V(Ho)^0 in KHo(CO3)2 (C2/c) (Ho-rich) was studied in DFT (r2SCAN), where its unrelaxed E_form equals 15.76 eV.